Simulation summary

compound, symmetry, system, method, remark, ballistic conductance per width [G₀/nm], ballistic conductance per cross-sectional area [×10¹⁵ S/m²], ratio to the bulk's ballistic conductance per area, ratio to the bulk's conductivity (at the same constant relaxation time)
Nb, Im-3m, "unsupported (110) film with a thickness of 0.94 nm, made, thickness 4 ML, temperature 300 K, current direction [001]", DFT (r2SCAN), not checked against measurements, 19.9, 1.64, 0.859, 0.801
NiAl, Pm-3m, "unsupported (100) film with a thickness of 0.72 nm, made, 5 atomic planes, Al termination on each side, ordered H adsorption on the top surface at 6.1 atoms nm⁻², [011] transport at 300 K", PBEsol on rescaled r²SCAN geometries, not checked against measurements, 7.92, 0.858, 0.832, 0.871